Computed values

Crystal	Symmetry	Functional	Result	measured
Cr3La	P4/nmm, #129	DFT-r2SCAN	mass density 6.04 g/cm³; ΔE vs. competing phases 51 meV per atom; atomization energy per atom 3.55 eV per atom; DOS at EF 0.45 per eV per atom	-
Bi2Cu4O	P-1, #2	r2SCAN+rVV10	mass density 9.45 g/cm³; ΔE vs. competing phases 79 meV per atom; atomization energy per atom 3.74 eV per atom; DOS at EF 0.26 per eV per atom	-
W3Mn2C	P4132	DFT-r2SCAN	mass density 14.04 g/cm³; ΔE vs. competing phases 82 meV per atom; atomization energy per atom 6.31 eV per atom; DOS at EF 0.57 per eV per atom	-
GeRuO4	P21/c	r2SCAN+U	mass density 6.59 g/cm³; ΔE vs. competing phases -12 meV per atom	-
orthorhombic gallium iron oxide	-	r2SCAN+U	mass density 5.51 g/cm³; ΔE vs. competing phases 10 meV per atom	density 5.53 g/cm³ (orthorhombic, single crystal, X-ray density, Ga(2-x)Fe(x)O3 with x near 1, X-ray diffraction)
Ni3WP4	P-1, #2	r2SCAN+rVV10	mass density 7.64 g/cm³; ΔE vs. competing phases 136 meV per atom; atomization energy per atom 5.04 eV per atom; DOS at EF 0.43 per eV per atom	-
Mg3Ba2O5	Cmcm, #63	DFT-r2SCAN	mass density 4.97 g/cm³; ΔE vs. competing phases 52 meV per atom; atomization energy per atom 5.18 eV per atom	-
Ba3Ni3As4	Fmmm	DFT-r2SCAN	mass density 5.99 g/cm³; ΔE vs. competing phases 26 meV per atom; atomization energy per atom 4.04 eV per atom; DOS at EF 0.47 per eV per atom	-
SnGaAg3O5	P21/c, #14	r2SCAN+rVV10	mass density 7.42 g/cm³; ΔE vs. competing phases 37 meV per atom; atomization energy per atom 4.21 eV per atom	-
Fe2V3C2	I4/mmm, #139	DFT-PBEsol	mass density 6.94 g/cm³; ΔE vs. competing phases 46 meV per atom; DOS at EF 0.56 per eV per atom	-
HfPd2O5	P2/m, #10	DFT-r2SCAN	mass density 8.24 g/cm³; ΔE vs. competing phases 76 meV per atom; atomization energy per atom 5.26 eV per atom; DOS at EF 0.09 per eV per atom	-
Zr2Hf6C	P-3m1, #164	DFT-r2SCAN	mass density 11.30 g/cm³; ΔE vs. competing phases 29 meV per atom; atomization energy per atom 6.59 eV per atom; DOS at EF 0.61 per eV per atom	-